| formula | symmetry | case | theory | remark | E_vac − E_F [eV] | lab value |
|---|---|---|---|---|---|---|
| delta′-NbN | P63/mmc | (10-10) surface, 5.2 Å film | PBE | - | 3.6 | NbN (phase not stated): work function 3.92 eV |
| orthorhombic GeSi₄C (010) | Imm2 | 5.5 Å film | revPBE | - | 4.6 | - |
| cubic SrBi₃ (111) | Pm-3m | 14.4 Å film | vdW-DF-cx | - | 3.6 | - |
| trigonal PbSi₃C₃Sn | P3m1 | 2D slab, 1 layer | PW91 | doubtful | 4.1 | - |
| orthorhombic Ta₂NbSi₆ (001) | C222 | 13.2 Å film | PBE | - | 4.2 | - |
| orthorhombic Pd₂Ni₃ (001) | Immm | 13.5 Å film | PBEsol | - | 4.6 | - |
| MoReS₄ | - | 2D slab, under +1.6% of biaxial strain in its plane | r²SCAN | - | 4.6 | - |
| tetragonal PtNiGeSi (110) | P4mm | 9.4 Å film | LDA | - | 4.9 | - |
| Ru2IrCo | I4/mmm | (100) surface, 7.4 Å film | PBE | - | 5.1 | - |
| tetragonal AuCuAl₄ (100) | I422 | 6.1 Å film | PBE | - | 4.5 | - |
| ordered GeTe₀.₅S₀.₅Se | - | 2D slab | PBE | - | 5.3 | - |
| SnCu | - | (10-10) slab, about 11 Å thick, with Al for the outermost Sn | PBEsol | - | 4.3 | - |
| inverse Heusler Mn₂CoSi (110) | - | 6.0 Å film | r²SCAN | doubtful | 4.6 | - |
| NaPb | P4/mmm | (110) surface, 7.1 Å film | PBE | - | 3.1 | - |
| orthorhombic AlW₂ (001) | Fmmm | 19.6 Å film | PBEsol | - | 5.7 | - |
| alpha′-CoFe (110) | - | 4.0 Å film | PBEsol | - | 4.9 | - |
| monoclinic Zr₅C₂N₃ (100) | C2/m | 7.3 Å film | PBEsol | - | 2.7 | - |
| WMoN2 | Pnnm | (100) surface, 4.9 Å film | PBE | - | 4.6 | - |
| NbMo | - | (010) slab, about 9 Å thick ({110} on the underlying cubic axes), with Ti for the outermost Mo | PBE | - | 4.5 | - |
| monoclinic NbSnS₄ | P2/m | 2D slab, 3 layers | optB88-vdW | - | 6.2 | - |
| orthorhombic TaW₂ (010) | Fmmm | 9.2 Å film | PBE | - | 4.7 | - |
| ThCr2Si2-type BaRu₂As₂ (101) | - | 11.8 Å film | r²SCAN | - | 4.2 | - |
| CuAl2-type Zr₂Fe (101) | - | 4.2 Å film | r²SCAN | - | 3.6 | - |
| hexagonal Mg₃Au (0001) | P6₃/mmc | 12.7 Å film | revPBE+D3(BJ) | - | 3.2 | - |
| rock-salt ZrN | Fm-3m | (110) surface, 11.4 Å film | LDA | - | 3.2 | ZrN (Fm-3m): work function 3.9 eV |
| W₂Ga₅ | - | (100) slab, about 14 Å thick | PBEsol | - | 4.7 | - |
| CoPtNi | - | (001) film, about 13 Å thick ({0001} on the underlying hexagonal axes) | PW91 | - | 5.0 | - |
| rock-salt TiN | Fm-3m | (001) surface, 6.3 Å film | r²SCAN | - | 2.7 | TiN (Fm-3m): work function 4.5 eV (approximate value) |
| monoclinic InCu₃O₂ (100) | P2 | 9.1 Å film | PBE+U | - | 3.8 | - |
| orthorhombic W₂CoNi (110) | Pmmm | 4.3 Å film | PBE | - | 4.8 | - |
| NiFe | - | (101) slab, about 8 Å thick | WC | - | 5.0 | - |
| Au | - | (110) slab, about 13 Å thick, with Ag for the outermost Au | PBEsol | - | 4.3 | - |